At the PET-OMat-S (machine-learned potential) level, the Co$_{3}$NiCu$_{2}$(11$\bar{2}$0) surface in P$\bar{6}$m2 (6.2 Å film) shows a surface energy per unit area of 2.22 J/m².

According to rev-vdW-DF2, the Si$_{4}$CGe$_{3}$(11$\bar{2}$0) surface in P3m1 (3.7 Å film) (remark: doubtful: it includes the strain energy of another functional's geometry) has a surface energy per unit area of 0.67 J/m².

According to BLYP, the Au$_{7}$Ag$_{2}$In$_{2}$(110) surface in C2/m (6.2 Å film) (remark: doubtful: it includes the strain energy of another functional's geometry) has a surface energy per unit area of 0.55 J/m².

According to DFT-PBEsol, the BaTiS$_{4}$(001) surface in C2/c (5.6 Å film) has a surface energy per unit area of 0.25 J/m².

According to MEAM (force field), the Ni$_{3}$Cu(110) surface in P4/mmm (7.0 Å film) has a surface energy per unit area of 1.75 J/m².

According to PET-OMat-S (machine-learned potential), the Au$_{5}$Ag$_{4}$(100) surface in I4/mmm (8.6 Å film) has a surface energy per unit area of 0.90 J/m².

According to DFT-r2SCAN, the Hf$_{3}$RhCo$_{2}$(101) surface in P4/mmm (11.9 Å film) has a surface energy per unit area of 2.39 J/m².

At the DFT-r2SCAN level, the (110) surface of MoAs2 in C2/m (12.1 Å film) shows a surface energy per unit area of 1.12 J/m².

According to DFT (LDA), the NiAuSn$_{3}$(001) surface in P2$_{1}$/c (8.4 Å film) (remark: doubtful: it includes the strain energy of another functional's geometry) has a surface energy per unit area of 0.83 J/m².

At the DFT-PBEsol level, the ordered Sn$_{0.5}$Ge$_{1.5}$C(11$\bar{2}$0) surface in P3m1 (3.6 Å film) shows a surface energy per unit area of 0.85 J/m².

According to PET-MAD-S 1.6 (machine-learned potential), the (10-10) surface of Pd2Bi in P-62m (20.0 Å film) has a surface energy per unit area of 0.89 J/m².

At the DFT-r2SCAN level, the CsTaSBr$_{4}$(100) surface in C2 (5.6 Å film) (remark: doubtful: it includes the strain energy of another functional's geometry) shows a surface energy per unit area of 0.04 J/m².